Simulation summary

Calculations on Ra2ZnSi [No. 194] with PBEsol yield a formation energy from the elements of -0.2 eV per atom.